Computed values

WC gives hexagonal Ni3Sb in P6_3/mmc a theoretical energy band gap of 0.00 eV.

r²SCAN+D3(BJ) gives GeC in P-6m2 a near-Fermi-level density of states (DOS, window half-width ≈ 0.2 eV) of 0.346 states/eV per atom, a ⟨v_F⟩ of 10.45 10⁵ m/s and a total energy with respect to the P63/mmc structure of 804.6 meV per atom.

revPBE predicts that rhombohedral InBSb2 in R3m has a near-Fermi-level density of states (DOS, window half-width ≈ 0.2 eV) of 0.207 states/eV per atom and a ⟨v_F⟩ of 4.498 10⁵ m/s.

MACE-MPA-0 (machine-learned potential) gives spinel MgIn2O4 in Fd-3m a volume of 13.2 Å³/atom.

GGA-PBEsol gives MnP2FeO6 in R3 (-1.5% biaxial strain in the (0001) plane) a largest on-site spin moment of 4.213 Bohr magnetons.

PBE+D3(BJ) gives monoclinic SbPN2Cl4 in Cm a ρ_calc of 2.714 g/cm³, an avg. NN distance r_NN of 1.928 Å, a lattice parameter a of 6.632 Å, a unit-cell parameter b of 11.41 Å, a cell parameter along the c axis of 5.213 Å and a conventional unit-cell parameter β of 90.79 °.

MACE-MPA-0 (machine-learned potential) predicts that orthorhombic Ta2NbN3 in Imm2 (-1.2% biaxial strain parallel to (001)) has a volume of 11.2 Å³/atom.

PBE0@PBE predicts that rhombohedral Ga2AsBr in R3m (-0.5% biaxial strain parallel to (0001)) (remark: doubtful: the step to a band edge, which was taken from another method's bands, may not hold here) has a theoretical direct gap E_g,dir of 2.395 eV.

MACE-MPA-0 (machine-learned potential) gives BaAl2TiO6 in R32 a volume of 11.2 Å³/atom.

r²SCAN predicts that orthorhombic Ga2AlP2Sb in Imm2 has a volume of 23.0 Å³/atom.

GGA-PBE predicts that Mn6SiGeC2 in P4/mmm has a formation energy of -0.15 eV/atom.

GGA-PBE gives orthorhombic YNbO4 in Cmmm a lowest optical phonon frequency at Γ (imaginary shown as negative) of -212.2 cm^-1.

SevenNet-l3i5 (machine-learned potential) predicts that trigonal ordered In0.75Ga0.25N in P3m1 has a bulk modulus of 133 GPa.

HSE06@PBE gives orthorhombic Na4AgCl5 in Immm a theoretical energy band gap of 4.17 eV.

GGA-PBE gives cubic LaAs in F-43m a formation energy of -1.09 eV/atom. As measured, LaAs (NaCl structure, Fm-3m) has a formation enthalpy of -1.58 eV/atom.

LAK gives trigonal ordered Hf0.5Zr0.5N in P-3m1 (remark: doubtful: it includes the strain energy of another functional's geometry) a formation energy of -1.79 eV/atom.

GGA-PBE predicts that orthorhombic Ru3PtPdNi in Pmm2 (using the Fe3PtPdNi cell parameters) has a near-Fermi-level density of states (DOS, window half-width ≈ 0.2 eV) of 1.379 states/eV per atom.

DFT-LDA predicts that Nb2O5 in Pbam (remark: doubtful: it includes the strain energy of another functional's geometry) has a formation energy of -2.92 eV/atom. Experimentally, Nb2O5 (phase not stated) has a formation enthalpy of -1896.5 kJ/mol, or -2.808 eV/atom.

r²SCAN gives orthorhombic ordered Ta0.5Nb0.5O2 in Cmmm (remark: doubtful: it includes the strain energy of another functional's geometry) a formation energy of -2.82 eV/atom.

PBE+SOC gives orthorhombic CaHgAsI in Pmm2 a conduction-band effective mass of 0.26 m0.

vdW-DF-C09 predicts that tetragonal AgLi3H8N4 in I-4 has a theoretical direct gap E_g,dir of 2.163 eV.

GGA-PBE predicts that CuFeCoAu in Pmm2 has a lattice parameter a of 2.986 Å, a unit-cell parameter b of 3.023 Å, a cell parameter along the c axis of 5.954 Å, a ρ_calc of 11.59 g/cm³, an avg. NN distance r_NN of 2.526 Å and a smallest first-neighbour distance of gold of 2.683 Å.

GGA-PBE gives orthorhombic ZrTi2TaVN5 in Imm2 (-3% axial strain in the [001] direction) a volume of 10.1 Å³/atom.

GFN1-xTB (tight binding) gives GeSi2N4 in P21/m a conduction-band effective mass of 0.98 m0.